Computed values

Q: What does HSE06-D3(BJ)//r2SCAN+rVV10 give for the etch step (*O)2Si(OH)2 + HF(g) → (*O)SiF(OH)2 + *OH (HF breaking the Si-O back bond, with a neighbouring group of the surface as the proton's relay) on amorphous SiO2 with an OH coverage of 4.1 nm⁻² (1.45 nm² cell, Si site starting with 1.60, 1.63, 1.64 and 1.64 Å bonds to O) (remark: r2SCAN+rVV10 missed its lab check on barriers; one patch of a glass that a learned potential made; one site of one small amorphous model; the surface is metastable, as it has a lower form)?
A: The reaction barrier with respect to the adsorbed reactant is 2.32 eV.

Q: What does r2SCAN+rVV10 give for Rh_4 on hydroxylated monoclinic HfO2(-111), terminal OH density 2.3 nm⁻², bridging OH density 2.3 nm⁻² (before reaction with the surface) (remark: this method missed its lab check; rests on an intact structure that is metastable against reacting with the surface; the flat form isn't level)?
A: The energy of the heaped or upright form relative to the flat-lying form is -0.69 eV.